Q: What does r2SCAN+U give for MnPd2F6 (Aea2)?
A: The E(lowest collinear) − E(noncollinear) is 0.0 meV per magnetic atom, the non-collinear energy gain ΔE at fixed cell and atomic positions is 0.0 meV per magnetic atom, the stabilisation energy of non-coplanar magnetic order with respect to the lowest-energy planar or collinear order is 0.0 meV per magnetic atom, the stabilization energy of the most stable spin configuration found, collinear or not, relative to the trial's own configuration is 0.0 meV per magnetic atom, the net magnetization per magnetic atom after relaxation of the spin directions is 0.00 μB and the magnetization allowing for noncollinear spins is 0.00 T.